Crystal & Symmetry & Method & Result & measured \\
\hline
tetragonal SnAl$_{2}$Te & I$\bar{4}$2d & Boltzmann equation in r2SCAN+rVV10 & off-diagonal share of the lattice thermal conductivity at 300 K from r2SCAN Boltzmann transport 1.00 %; lattice thermal conductivity anisotropy ratio κ$_{max}$/κ$_{min}$ at 300 K (BTE, r2SCAN) 1.16; lowest directional κ$_{L}$ at 300 K (r2SCAN, phonon BTE) 16.60 W m-1 K-1; average phonon broadening relative to mode frequency at 300 K from the BTE with the r2SCAN functional 0.70 %; average κ$_{lat}$ (r2SCAN+vdW, 300 K) 18.4 W m-1 K-1 & - \\
tetragonal Os$_{4}$ThB$_{4}$ & P4$_{2}$/n & Boltzmann equation in r2SCAN & off-diagonal share of the lattice thermal conductivity at 300 K from r2SCAN Boltzmann transport 1.17 %; average phonon broadening relative to mode frequency at 300 K from the BTE with the r2SCAN functional 0.73 % & - \\
tetragonal Gd$_{2}$O$_{2}$Te (gadolinium oxytelluride) & I4/mmm & Boltzmann equation in r2SCAN & off-diagonal share of the lattice thermal conductivity at 300 K from r2SCAN Boltzmann transport 2.87 %; average phonon broadening relative to mode frequency at 300 K from the BTE with the r2SCAN functional 2.16 % & - \\
rhombohedral AlCdSbTe & R3m & Boltzmann equation in r2SCAN & off-diagonal share of the lattice thermal conductivity at 300 K from r2SCAN Boltzmann transport 0.55 %; lattice thermal conductivity anisotropy ratio κ$_{max}$/κ$_{min}$ at 300 K (BTE, r2SCAN) 1.39; lowest directional κ$_{L}$ at 300 K (r2SCAN, phonon BTE) 7.01 W m-1 K-1; average phonon broadening relative to mode frequency at 300 K from the BTE with the r2SCAN functional 0.86 %; mean κ$_{lat}$ at T = 300 K obtained by solving the phonon Boltzmann equation with r2SCAN force constants 8.84 W m-1 K-1 & - \\
trigonal In$_{4}$Sb$_{2}$S$_{9}$ & P$\bar{3}$c1 & Boltzmann equation in r2SCAN+rVV10 & off-diagonal share of the lattice thermal conductivity at 300 K from r2SCAN Boltzmann transport 39.15 %; ratio of the largest to the smallest principal lattice thermal conductivity at 300 K in r2SCAN with van der Waals interactions 1.31; lowest directional κ$_{L}$ at 300 K (r2SCAN+vdW) 1.23 W m-1 K-1; average frequency-normalised phonon broadening at 300 K from r2SCAN including dispersion interactions 6.2 %; mean κ$_{lat}$ at T = 300 K obtained by solving the phonon Boltzmann equation with r2SCAN force constants 1.36 W m-1 K-1 & - \\
rock-salt magnesium sulfide & - & Boltzmann equation in r2SCAN & off-diagonal share of the lattice thermal conductivity at 300 K from r2SCAN Boltzmann transport 1.19 %; lattice thermal conductivity anisotropy ratio κ$_{max}$/κ$_{min}$ at 300 K (BTE, r2SCAN) 1.00; lowest directional κ$_{L}$ at 300 K (r2SCAN, phonon BTE) 17.02 W m-1 K-1; average phonon broadening relative to mode frequency at 300 K from the BTE with the r2SCAN functional 1.33 %; mean κ$_{lat}$ at T = 300 K obtained by solving the phonon Boltzmann equation with r2SCAN force constants 17.02 W m-1 K-1 & - \\
cubic Zr$_{3}$GeO$_{8}$ & P$\bar{4}$3m & Boltzmann equation in r2SCAN & off-diagonal share of the lattice thermal conductivity at 300 K from r2SCAN Boltzmann transport 5.49 %; lattice thermal conductivity anisotropy ratio κ$_{max}$/κ$_{min}$ at 300 K (BTE, r2SCAN) 1.00; lowest directional κ$_{L}$ at 300 K (r2SCAN) 7.63 W m-1 K-1; average phonon broadening relative to mode frequency at 300 K from the BTE with the r2SCAN functional 1.66 %; mean κ$_{lat}$ at T = 300 K obtained by solving the phonon Boltzmann equation with r2SCAN force constants 7.63 W m-1 K-1 & - \\
calcite-type indium borate & - & Boltzmann equation in r2SCAN & off-diagonal share of the lattice thermal conductivity at 300 K from r2SCAN Boltzmann transport 1.69 %; lattice thermal conductivity anisotropy ratio κ$_{max}$/κ$_{min}$ at 300 K (BTE, r2SCAN) 1.01; lowest directional κ$_{L}$ at 300 K (r2SCAN, phonon BTE) 16.56 W m-1 K-1; average phonon broadening relative to mode frequency at 300 K from the BTE with the r2SCAN functional 1.06 %; mean κ$_{lat}$ at T = 300 K obtained by solving the phonon Boltzmann equation with r2SCAN force constants 16.64 W m-1 K-1 & - \\
tetragonal calcium tungstate & - & Boltzmann equation in r2SCAN & off-diagonal share of the lattice thermal conductivity at 300 K from r2SCAN Boltzmann transport 12.74 %; lattice thermal conductivity anisotropy ratio κ$_{max}$/κ$_{min}$ at 300 K (BTE, r2SCAN) 1.10; lowest directional κ$_{L}$ at 300 K (r2SCAN, phonon BTE) 2.65 W m-1 K-1; average phonon broadening relative to mode frequency at 300 K from the BTE with the r2SCAN functional 2.76 %; mean κ$_{lat}$ at T = 300 K obtained by solving the phonon Boltzmann equation with r2SCAN force constants 2.84 W m-1 K-1 & thermal conductivity = 4.6 W/(m K) (single crystal) \\
tetragonal MgAg$_{2}$GeS$_{4}$ & I$\bar{4}$ & Boltzmann equation in r2SCAN+rVV10 & off-diagonal share of the lattice thermal conductivity at 300 K from r2SCAN Boltzmann transport 27.20 %; lattice thermal conductivity anisotropy ratio κ$_{max}$/κ$_{min}$ at 300 K (BTE, r2SCAN) 1.22; lowest directional κ$_{L}$ at 300 K (r2SCAN, phonon BTE) 0.51 W m-1 K-1; average phonon broadening relative to mode frequency at 300 K from the BTE with the r2SCAN functional 5.51 %; mean κ$_{lat}$ at T = 300 K obtained by solving the phonon Boltzmann equation with r2SCAN force constants 0.58 W m-1 K-1 & - \\
orthorhombic GaEr$_{2}$Se & Cmcm & Boltzmann equation in r2SCAN+rVV10 & off-diagonal share of the lattice thermal conductivity at 300 K from r2SCAN Boltzmann transport 2.00 %; average phonon broadening relative to mode frequency at 300 K from the BTE with the r2SCAN functional 0.90 % & - \\
hexagonal InLuO$_{3}$ & P6$_{3}$cm & Boltzmann equation in r2SCAN & off-diagonal share of the lattice thermal conductivity at 300 K from r2SCAN Boltzmann transport 5.05 %; lattice thermal conductivity anisotropy ratio κ$_{max}$/κ$_{min}$ at 300 K (BTE, r2SCAN) 1.21; lowest directional κ$_{L}$ at 300 K (r2SCAN, phonon BTE) 8.84 W m-1 K-1; average phonon broadening relative to mode frequency at 300 K from the BTE with the r2SCAN functional 2.06 %; lattice thermal conductivity (κ$_{xx}$ + κ$_{yy}$ + κ$_{zz}$)/3 at 300 K in r2SCAN 9.46 W m-1 K-1 & - \\
monoclinic GaMnCuSe$_{3}$ & Cm & Boltzmann equation in r2SCAN & off-diagonal share of the lattice thermal conductivity at 300 K from r2SCAN Boltzmann transport 2.00 %; average phonon broadening relative to mode frequency at 300 K from the BTE with the r2SCAN functional 2.20 % & - \\
tetragonal HgNa$_{2}$GeO$_{4}$ & I$\bar{4}$ & Boltzmann equation in r2SCAN & off-diagonal share of the lattice thermal conductivity at 300 K from r2SCAN Boltzmann transport 15.93 %; lattice thermal conductivity anisotropy κ$_{max}$/κ$_{min}$ at 300 K (r2SCAN) 1.42; lowest directional κ$_{L}$ at 300 K (r2SCAN) 1.27 W m-1 K-1; mean phonon Γ/ω (r2SCAN, 300 K) 4.4 %; mean κ$_{lat}$ at T = 300 K obtained by solving the phonon Boltzmann equation with r2SCAN force constants 1.63 W m-1 K-1 & - \\
wollastonite (calcium metasilicate) & P$\bar{1}$ & Boltzmann equation in r2SCAN & off-diagonal share of the lattice thermal conductivity at 300 K from r2SCAN Boltzmann transport 13.11 %; lattice thermal conductivity anisotropy ratio κ$_{max}$/κ$_{min}$ at 300 K (BTE, r2SCAN) 1.67; lowest directional κ$_{L}$ at 300 K (r2SCAN, phonon BTE) 3.43 W m-1 K-1; average phonon broadening relative to mode frequency at 300 K from the BTE with the r2SCAN functional 2.04 %; lattice thermal conductivity (κ$_{xx}$ + κ$_{yy}$ + κ$_{zz}$)/3 at 300 K in r2SCAN 4.62 W m-1 K-1 & thermal conductivity = 2.5 W/(m K) (wollastonite) \\
stannite CdCu$_{2}$SiTe$_{4}$ & I$\bar{4}$2m & Boltzmann equation in r2SCAN+rVV10 & off-diagonal share of the lattice thermal conductivity at 300 K from r2SCAN Boltzmann transport 1.94 %; lattice thermal conductivity anisotropy ratio κ$_{max}$/κ$_{min}$ at 300 K (BTE, r2SCAN) 1.27; lowest directional κ$_{L}$ at 300 K (r2SCAN, phonon BTE) 4.27 W m-1 K-1; average phonon broadening relative to mode frequency at 300 K from the BTE with the r2SCAN functional 1.55 %; mean κ$_{lat}$ at T = 300 K obtained by solving the phonon Boltzmann equation with r2SCAN force constants 5.05 W m-1 K-1; average lattice thermal conductivity at 300 K for a grain size of 20 nm (r2SCAN+rVV10) 1.37 W m-1 K-1 & - \\